monoclinic Li7Sn3 [No. 11]
functional: r2SCAN
density: 3.69 g/cm³
decomposition energy (negative if stable): -2 meV per atom
cohesive energy E_c: 2.51 eV atom⁻¹
density of states at the Fermi level: 0.16 per eV per atom
experiment: density 3.67 g/cm³ (monoclinic, from lattice constants)

Bi4Te3Se3 [P-3m1]
functional: r2SCAN+rVV10
density: 7.40 g/cm³
decomposition energy (negative if stable): 5 meV per atom
cohesive energy E_c: 2.94 eV atom⁻¹

CrB2O3F2 [Cmc21]
functional: r2SCAN+rVV10
density: 3.44 g/cm³
decomposition energy (negative if stable): 42 meV per atom
cohesive energy E_c: 5.97 eV atom⁻¹

LaPt [P63/mmc]
functional: r2SCAN
density: 10.42 g/cm³
cohesive energy E_c: 6.02 eV atom⁻¹
density of states at the Fermi level: 0.575 per eV per atom

hexagonal YPt2B [No. 180]
functional: PBE
density: 12.33 g/cm³
decomposition energy (negative if stable): -78 meV per atom
cohesive energy E_c: 6.39 eV atom⁻¹
density of states at the Fermi level: 0.22 per eV per atom

CaAgSn [Pnma]
functional: r2SCAN
density: 6.00 g/cm³
decomposition energy (negative if stable): 24 meV per atom
cohesive energy E_c: 3.28 eV atom⁻¹
density of states at the Fermi level: 0.42 per eV per atom

Co3Fe2TiO8 [R-3m]
functional: r2SCAN+U
density: 5.18 g/cm³
decomposition energy (negative if stable): 14 meV per atom

cubic Yb2Ni2O7 [No. 227]
functional: r2SCAN+U
density: 8.35 g/cm³
decomposition energy (negative if stable): 24 meV per atom

BaPd4Ge4 [I422]
functional: r2SCAN
density: 7.86 g/cm³
cohesive energy E_c: 4.31 eV atom⁻¹
density of states at the Fermi level: 0.257 per eV per atom

MgIn3 [Pm-3m]
functional: r2SCAN
density: 6.30 g/cm³
decomposition energy (negative if stable): 15 meV per atom
cohesive energy E_c: 2.30 eV atom⁻¹
density of states at the Fermi level: 0.32 per eV per atom

rhombohedral NiCrO2 [No. 166]
functional: r2SCAN+U
density: 5.44 g/cm³
decomposition energy (negative if stable): 226 meV per atom
density of states at the Fermi level: 0.28 per eV per atom

cubic Gd2ZnS4 [No. 227]
functional: PBE
density: 4.91 g/cm³
decomposition energy (negative if stable): 74 meV per atom
cohesive energy E_c: 4.62 eV atom⁻¹

orthorhombic CrMoI2Cl4 [No. 43]
functional: r2SCAN+U+rVV10
density: 3.95 g/cm³

Pb2Zn(BO3)2 [C2], no spin
functional: r2SCAN+rVV10
density: 7.72 g/cm³
cohesive energy E_c: 5.38 eV atom⁻¹

monoclinic Cu4NiGe2S7 [No. 5]
functional: r2SCAN
density: 4.49 g/cm³
decomposition energy (negative if stable): 8 meV per atom
cohesive energy E_c: 3.90 eV atom⁻¹
density of states at the Fermi level: 0.05 per eV per atom
experiment: density 4.44 g/cm³ (monoclinic, calculated from X-ray cell)

tetragonal TaMnNi2 [No. 119]
functional: r2SCAN
density: 11.42 g/cm³
decomposition energy (negative if stable): 110 meV per atom
cohesive energy E_c: 5.30 eV atom⁻¹
density of states at the Fermi level: 0.63 per eV per atom

tetragonal LaLuCo4B4 [No. 123]
functional: r2SCAN
density: 8.15 g/cm³
cohesive energy E_c: 5.68 eV atom⁻¹
density of states at the Fermi level: 0.326 per eV per atom

D019 Sc3In
functional: PBE
density: 4.45 g/cm³
decomposition energy (negative if stable): -15 meV per atom
cohesive energy E_c: 3.97 eV atom⁻¹
density of states at the Fermi level: 1.18 per eV per atom
experiment: density 4.38 g/cm³ (hexagonal)

cubic Ta2CrOs [No. 225]
functional: r2SCAN
density: 16.36 g/cm³
decomposition energy (negative if stable): -34 meV per atom
cohesive energy E_c: 7.19 eV atom⁻¹
density of states at the Fermi level: 0.25 per eV per atom

triclinic SmMoTe5 [No. 2]
functional: r2SCAN
density: 6.94 g/cm³
decomposition energy (negative if stable): 41 meV per atom
density of states at the Fermi level: 0.22 per eV per atom

hexagonal Zr6CoIn2 [No. 189]
functional: r2SCAN
density: 7.15 g/cm³
decomposition energy (negative if stable): 23 meV per atom
cohesive energy E_c: 5.15 eV atom⁻¹
density of states at the Fermi level: 0.84 per eV per atom

orthorhombic Sr2FeAlO5 [No. 46]
functional: r2SCAN+U
density: 4.76 g/cm³
decomposition energy (negative if stable): 1 meV per atom

hexagonal RbTaF6 [No. 194]
functional: r2SCAN
density: 3.02 g/cm³
cohesive energy E_c: 5.24 eV atom⁻¹

rhombohedral ScAsO3 [No. 161]
functional: r2SCAN+D4
density: 4.52 g/cm³
decomposition energy (negative if stable): 242 meV per atom